| compound | functional | shortest interatomic distance across the interface [Å] | dipole-induced potential shift at the interface [eV] |
|---|---|---|---|
| rhodium silicide (100)/hafnium germanate (001) stack | r2SCAN+rVV10 | 1.80 | 0.704 |
| gold(111)/gadolinium aluminate (100) stack, lattice match 3 | r2SCAN+rVV10 | 2.27 | 0.647 |
| iron(110)/copper indium telluride (110) stack, lattice match 2 | r2SCAN+rVV10 | 2.51 | 0.291 |
| Im-3m K(110) on Cmce KO(110) | r2SCAN+rVV10 | 2.55 | 1.74 |
| LaPd3(100)/cubic cadmium selenide (110) stack, lattice match 2 | r2SCAN+rVV10 | 2.53 | 0.0502 |
| tetragonal molybdenum dioxide (100)/Zn2PN3(100) stack | r2SCAN+rVV10 | 1.99 | 1.52 |
| Pmmn Cu3Sn(100) on R-3c TeO3(0001), fit 2 | r2SCAN+rVV10 | 2.00 | -1.78 |
| R-3m Sb(0001) on Cm AlGa3N4(010) [wurtzite (11-20)] | r2SCAN+rVV10 | 2.26 | -0.392 |
| strontium(10-11)/InGaP2(112) [zincblende (110)] stack | r2SCAN+rVV10 | 2.96 | -1.79 |
| hafnium(0001)/BaMg2Bi2(0001) stack | r2SCAN+rVV10 | 2.98 | 1.66 |
| terbium(0001)/rubidium calcium fluoride (100) stack | r2SCAN+rVV10 | 2.38 | 3.13 |
| molybdenum(110)/cadmium telluride (110) stack | r2SCAN+rVV10 | 2.74 | 0.732 |